Computed values

With HSE06 hybrid DFT, we obtain for the (110) surface of MgCuP (space group F-43m, No. 216) (10.2 Å film) a mean distance to the nearest neighbour of 2.467 Å, a distance between the film's outermost nuclei of 8.390 Å and a shortest distance between two atoms of 2.391 Å.

Calculations on the (11-20) surface of Co3PdNi2 (space group P3m1, No. 156) (5.1 Å film) with r2SCAN meta-GGA yield a mean distance to the nearest neighbour of 2.382 Å, a distance between the film's outermost nuclei of 4.301 Å and a shortest distance between two atoms of 2.314 Å.

Calculations on a sheet of W4MoS6Te4 (space group Cm) (1 layer) with r2SCAN+D3(BJ) yield a mean distance to the nearest neighbour of 2.483 Å, a height between the outermost atoms of 4.038 Å, a lattice constant a of 3.313 Å and a lattice constant b of 28.47 Å.

Calculations on the (010) surface of BaCuCrTe3 (space group P21/m, No. 11) (10.5 Å film) with r2SCAN meta-GGA yield a mean distance to the nearest neighbour of 2.733 Å, a distance between the film's outermost nuclei of 9.416 Å and a shortest distance between two atoms of 2.508 Å.

With r2SCAN meta-GGA, we obtain for the (100) surface of TiRh2Al (space group I4/mmm, No. 139) (4.1 Å film) a mean distance to the nearest neighbour of 2.490 Å, a distance between the film's outermost nuclei of 2.240 Å and a shortest distance between two atoms of 2.455 Å.

With r2SCAN+D3(BJ), we obtain for a 2D slab of Al2Si2P3Br3 (space group P31m, No. 157) (4 layers) a mean distance to the nearest neighbour of 2.232 Å, a height between the outermost atoms of 25.88 Å and a mean spacing of the layers of 7.328 Å.

Calculations on the (100) surface of CsSnSe3 (space group P-1, No. 2) (5.9 Å film) with r2SCAN meta-GGA yield a mean distance to the nearest neighbour of 2.693 Å, a distance between the film's outermost nuclei of 3.487 Å and a shortest distance between two atoms of 2.386 Å.

Calculations on the (100) surface of silver gallium sulfide (space group Pmn21, No. 31) (7.8 Å film) with HSE06 hybrid DFT yield a mean distance to the nearest neighbour of 2.280 Å, a distance between the film's outermost nuclei of 6.873 Å and a shortest distance between two atoms of 2.145 Å.